Computed values

PBEsol + non-self-consistent spin-orbit coupling on rescaled r2SCAN geometries predicts that a freestanding 0.95 nm (100) film of Rh (space group Fm-3m) (5 atomic layers) has a g(EF), electronic density of states per atom at the Fermi level of 1.40 states/(eV atom).
GGA-PBEsol gives randomly placed P atoms on Si sites in TiSi2 (space group Fddd) (11.9 per 100 lattice sites, or 18% of the Si sites) a g(EF), electronic density of states per atom at the Fermi level of 0.24 states/(eV atom).
RPBE on rescaled r2SCAN geometries gives a freestanding [0001]-oriented nanowire, 1.5 nm in diameter, of Os (space group P63/mmc) (54 atoms per repeat) (remark: functionals differ widely on its moments) a g(EF), electronic density of states per atom at the Fermi level of 1.14 states/(eV atom).
PBEsol + non-self-consistent spin-orbit coupling on rescaled r2SCAN geometries predicts that a freestanding 0.73 nm (110) film of Ag (space group Fm-3m) (5 atomic layers) has a g(EF), electronic density of states per atom at the Fermi level of 0.277 states/(eV atom).
GGA-PBEsol gives oxygen atoms inserted at random interstitial positions in NbSi2 (space group P6222) (5.8 per 100 lattice sites) a g(EF), electronic density of states per atom at the Fermi level of 0.32 states/(eV atom).
RPBE on rescaled r2SCAN geometries gives a free-standing 1.17 nm thick (001) film of MoSi2 (space group I4/mmm) (9 atomic layers, both faces Si-terminated and cut 1.29 Å above the next Mo layer, with 9.7 Cl atoms/nm² adsorbed in an ordered layer on the top face) a N(EF) per atom of the conductor of 0.339 states/(eV atom).
RPBE on rescaled r2SCAN geometries gives a freestanding 1.11 nm (001) film of NiSi (space group Pnma) (16 atomic layers, both faces Si-terminated and cut 0.59 Å above the next Ni layer) a g(EF), electronic density of states per atom at the Fermi level of 0.392 states/(eV atom).
PBEsol + non-self-consistent spin-orbit coupling on rescaled r2SCAN geometries predicts that a free-standing 0.43 nm thick (0001) film of TaN (space group P-6m2) (3 atomic layers, both faces Ta-terminated) (remark: functionals differ widely on its moments) has a g(EF), electronic density of states per atom at the Fermi level of 1.19 states/(eV atom).
GGA-PBEsol gives copper atoms randomly occupying ruthenium lattice sites in RuAl (space group Pm-3m) (11.8 per 100 lattice sites, or 24% of the Ru sites) a g(EF), electronic density of states per atom at the Fermi level of 0.40 states/(eV atom).
r2SCAN on PBEsol geometries gives silicon atoms randomly occupying titanium lattice sites in TiC (space group Fm-3m) (5.8 per 100 lattice sites, or 12% of the Ti sites) a g(EF), electronic density of states per atom at the Fermi level of 0.13 states/(eV atom).
PBEsol + non-self-consistent spin-orbit coupling on rescaled r2SCAN geometries gives a freestanding [100]-oriented nanowire, 1.01 nm in diameter, of W (space group Im-3m) (16 atoms per repeat) a g(EF), electronic density of states per atom at the Fermi level of 0.954 states/(eV atom).
GGA-PBEsol gives oxygen atoms inserted at random interstitial positions in CoSi2 (space group Fm-3m) (5.8 per 100 lattice sites) (remark: not fully relaxed) a g(EF), electronic density of states per atom at the Fermi level of 0.27 states/(eV atom).